DFT results

[rev-vdW-DF2] In_Al in Al3Ta(110) (Al termination, depth 5.3 Å): In height above the topmost atoms of the clean surface = -5.31 Å, displacement Δr of In from its nominal lattice site = 0.03 Å, In–Al NN distance = 2.76 Å, In–Ta NN distance = 2.92 Å, QTAIM charge of In = -0.77 e, maximum displacement of the host atoms = 0.09 Å
[rev-vdW-DF2] one In atom filling a single Si vacancy in the top atomic layer of the Si-terminated (111) facet of CoSi2: In height above the topmost atoms of the clean surface = 0.80 Å, displacement Δr of In from its nominal lattice site = 0.80 Å, In–Co NN distance = 2.64 Å, In–Si NN distance = 3.15 Å, QTAIM charge of In = 0.41 e, maximum displacement of the host atoms = 0.05 Å
[rev-vdW-DF2] In in place of one Ti atom 1.3 Å below the Al-terminated Al3Ti(110) surface, In relaxes off the site (remark: not fully relaxed): In height above the topmost atoms of the clean surface = 0.15 Å, displacement Δr of In from its nominal lattice site = 1.40 Å, In–Al NN distance = 2.81 Å, QTAIM charge of In = -0.61 e, maximum displacement of the host atoms = 0.35 Å
[rev-vdW-DF2] In in place of one Mo atom 1.4 Å below the Mo(100) surface: In height above the topmost atoms of the clean surface = -0.95 Å, displacement Δr of In from its nominal lattice site = 0.48 Å, In–Mo NN distance = 2.95 Å, QTAIM charge of In = -0.13 e, maximum displacement of the host atoms = 0.74 Å
[rev-vdW-DF2] In in place of one Si atom in the top plane of the Ru/Si-terminated CsCl-type RuSi(110) surface: In height above the topmost atoms of the clean surface = 0.74 Å, displacement Δr of In from its nominal lattice site = 0.74 Å, In–Ru NN distance = 2.78 Å, In–Si NN distance = 2.98 Å, QTAIM charge of In = 0.42 e, maximum displacement of the host atoms = 0.10 Å
[rev-vdW-DF2] In in place of one Al atom 5.5 Å below the Al-terminated γ-TiAl(110) surface, indices of the four-atom cell: In height above the topmost atoms of the clean surface = -5.51 Å, displacement Δr of In from its nominal lattice site = 0.03 Å, In–Al NN distance = 2.84 Å, In–Ti NN distance = 2.88 Å, QTAIM charge of In = -1.22 e, maximum displacement of the host atoms = 0.08 Å
[rev-vdW-DF2] In in place of one Si atom in the top plane of the Co/Si-terminated CoSi(100) surface: In height above the topmost atoms of the clean surface = 0.64 Å, displacement Δr of In from its nominal lattice site = 0.64 Å, In–Co NN distance = 2.55 Å, In–Si NN distance = 2.89 Å, QTAIM charge of In = 0.35 e, maximum displacement of the host atoms = 0.13 Å